Simulation summary

formula; system; method; mean Bader charge of Lu [e]; mean Bader charge of Hf [e]; mean Bader charge of O [e]
HfO2 (polar orthorhombic Pca2₁) doped with Lu on 6.25% of the cation sublattice and charge-balanced by vacancies on 1.56% of O sites; (111) thin film under 0% biaxial strain, one quasirandom Hf30Lu2O63 supercell; r²SCAN+rVV10; 2.21; 2.73; -1.37